Within DD-RSH-CAM, Zn2SSe (P-4m2) (+1.6% biaxial strain in the (001) plane) is found to have a calculated band gap of 3.39 eV. Tl4Bi (P-3m1) was studied in HSE06, where its energy of formation equals 0.01 eV per atom. Rb2Zn2OSe2 (C2/m) was studied in HISS, where its bulk modulus equals 31 GPa. CaPd2Zn2 (I4/mmm) was studied in r2SCAN, where its volume equals 18.7 Å³ per atom. ordered Cs0.5Rb0.5AuIF2 (Cm) was studied in PBEsol, where its volume equals 29.8 Å³ per atom. CaTi2Ir2 (I4/mmm) was studied in HSE12s, where its calculated band gap equals 0.00 eV. Within revTPSS, Hf2ZrVN2 (Pm) is found to have a density of states within about 0.2 eV of the Fermi level of 0.478 states/eV per atom. Cs2MoOI5 (I4mm) was studied in LDA (remark: not the ground state; doubtful: it includes the strain energy of another functional's geometry), where its energy of formation equals -1.35 eV per atom.